| Compound | Theory | Energy from the start [eV] |
|---|---|---|
| Si: silicon with 3 Si removed, in charge state −2, structure 6f3b2f | PBEsol | -1.47 |